Within HSE06 ΔSCF on r2SCAN+rVV10 geometries, a surface O atom (bonded to Si, and to Ga of the adsorbate; 0.3 Å below the adsorbate-free surface's top heavy atom) beside the adsorbed product of the step O-GaMe2* + H2O → O-GaMe(OH)* + CH4 (earlier: GaMe3 binds at O-H and loses Me as CH4) on α-cristobalite SiO₂ (101) with silanol number αOH = 4.9 nm⁻² (single silanols) (areal coverage of 0.61 per square nanometer) (remark: its lab check passed, but had no case like this; the product may have lower forms) is found to have an O 1s core-electron binding energy (CEBE) from the adsorbate-free substrate's vacuum level on a scale anchored to one measured line of 536.67 eV and an O 1s relative binding energy (substrate line set to zero) of -1.28 eV. Within HSE06 ΔSCF on r2SCAN geometries, Znᵢ in GaInO₄Zn [P2/m, no. 10] (Ga and Zn ordered in rows, charge +2, on the In site with 6 O at 2.17 to 2.23 Å, atom: O with 2 Zn at 1.94 to 2.13 Å and 2 In at 2.19 Å, 1.9 Å from the defect) (remark: such values missed their lab check; metastable, as the same atoms form a lower defect) is found to have an O 1s core-level shift relative to the same site in the perfect crystal of 0.89 eV and an O 1s BE shift referenced to the mean over O sites in the pristine host of 0.66 eV. Within ωB97M-V//r2SCAN+rVV10 with a CCSD(T) cluster correction, the etch step (*Si)2(*SiH)SiF + HF(g) → (*Si)(*SiH)SiF2 + *SiH (HF breaking the Si-Si back bond) on Si(100)(2×1)-H, one H atop each dimer atom (periodic surface cell, 1.18 nm² in area) (remark: r2SCAN+rVV10 missed its lab check on barriers) is found to have an Ea from the adsorbed state of 1.91 eV, a relative energy of the transition state, with the separated reactants as zero of 1.57 eV and a reverse reaction barrier of 2.36 eV. Within r2SCAN+rVV10, the reaction GaMe3 → GaMe2* + Me* (dissociative adsorption) on bare Ru(0001) (1.01 nm² cell) (remark: this method missed its lab check on barriers; no saddle was found) is found to have an activation energy from the start of the reaction path of 0.00 eV.